Simulation summary

r²SCAN run on Fe3In4 (space group C2/m, #12) finished: formation energy = 0.11 eV/atom
r2SCAN+D3(BJ)-ATM run on CuF3, neutral vacant F site in a sheet, 32-atom cell (remark: doubtful) finished: electron affinity = 8.72 eV
vdW-DF-C09 run on HfIrPdSc (space group F-43m, #216), (110) slab, 9.2 Å film finished: work function = 3.55 eV
rMS-RPBEl run on BRh3Sn (space group I4/mcm, #140) finished: density of states within about 0.4 eV of the Fermi level = 0.484 states/eV per atom